Calculated properties

* clean Al(111) surface, Cl atom (bonded to B, and to Al of the surface; one of 2 alike) of intact adsorbed BCl3, adsorbed at an areal density of 0.91/nm²: r2SCAN ΔSCF on r2SCAN+rVV10 geometries (remark: its lab check passed, but had no case like this) core-level Cl 2p3/2 binding energy (from the Fermi level, calibrated to one measured line) 199.41 eV
* α-cristobalite SiO2(101) surface with 4.9 single silanol groups per nm², Cl atom (in Cl2H2MoO2; bonded to Mo) of the adsorbed product of the step O-MoCl3(OH)* + H2O → O-MoCl2(OH)2* + HCl (earlier: MoCl5 binds at O-H and loses Cl as HCl, then H2O replaces the grafted group's Cl with OH, releasing HCl), adsorbed at an areal density of 0.61/nm²: PBEsol ΔSCF on r2SCAN+rVV10 geometries (remark: its lab check passed, but had no case like this; the product may have lower forms) core-level Cl 2p3/2 binding energy (from the vacuum level of the adsorbate-free surface, calibrated to one measured line) 205.18 eV
* amorphous InGaZnO4 with 6.9 OH per nm², Cl atom (bonded to Hf; accepting an H bond from O; Cl-Hf 2.43 Å) of intact adsorbed HfCl4, coverage 0.86 per nm²: HSE06 ΔSCF on r2SCAN+rVV10 geometries (remark: its lab check passed, but had no case like this; one small patch, and a learned potential made the glass; the surface is metastable, as it has a lower form; a bond of the surface opens) core-level Cl 2p3/2 binding energy (from the vacuum level of the adsorbate-free surface, calibrated to one measured line) 202.43 eV
* bare (0001) surface of α-Al2O3, Cl atom (bonded to Al of the surface; one of 3 alike) of reacted PCl3 (split into P (on O) and 3 × Cl (on Al)), adsorbed at an areal density of 0.73/nm²: r2SCAN ΔSCF on r2SCAN+rVV10 geometries (remark: its lab check passed, but had no case like this; other products may be lower) core-level Cl 2p3/2 binding energy (from the vacuum level of the adsorbate-free surface, calibrated to one measured line) 203.39 eV